Computed values

We ran PBEsol on titanium dioxide [No. 154] (remark: doubtful) and found that its hole eff. mass (directional harmonic avg.) is 1.681 mₑ. In experiments on TiO2 (anatase, I41/amd), the hole mass is 0.8 m_e (298 K). When Cd3ZnS2Se2 [No. 6] (+2.4% equibiaxial strain in (001)) is calculated with PBEsol, the cell volume per atom is 25.7 Å³ per atom. We ran PBEsol on Na2H3CO4F [P21/m] (+1% biaxial strain in the (010) plane) (remark: doubtful) and found that its hole eff. mass (directional harmonic avg.) is 5.607 mₑ. When ordered Sn0.75Si0.25S2 [No. 71] is calculated with PBE, the heat of formation is -0.20 eV/atom.